Computed values

Within r²SCAN, BaGa2O4 (space group Cc) is found to have an electron effective mass me* at 9° from the (001) normal of 0.38 mₑ, an electron m* (∥ b) of 0.39 mₑ and a me* (9° from [100]) of 0.43 mₑ.
Lu₂Ca (space group No. 227) was studied in r²SCAN, where its saturation magnetization equals 0.079 T and its spin polarization at the Fermi level equals -21 %.
Within r²SCAN, AuCu₄Ca (space group No. 216) is found to have an ε2^inter(0.5 eV) of 43, an ε2^inter(0.75 eV) of 45, an ε2^inter(1 eV) of 41, an ε2^inter(1.25 eV) of 31, an ε2^inter(1.5 eV) of 18 and an ε2^inter(2 eV) of 14.
Within r²SCAN, Zn₄Ni₃Mn (space group No. 71) is found to have a K0 of 145 GPa.